First-principles data

Compound, Space group, System, Functional, Result
monoclinic ordered P2Se0.5Te2.5, C2/m, -, r2SCAN, density 5.290 g/cm³; mean distance to the nearest neighbour 2.566 Å; lattice constant a 17.96 Å; lattice constant b 3.832 Å; lattice constant c 7.819 Å; β of the conventional cell 101.1 °
Mo5Pt3, Cmmm, on the lattice of Nb5Pt3, r2SCAN, density of states within about 0.2 eV of the Fermi level 0.962 states/eV per atom
cubic ZrRuSe, F-43m, -, PBEsol, energy of formation -0.68 eV per atom
tetragonal MgHgSi2P4, I-4, -, PBEsol, calculated smallest direct gap 1.458 eV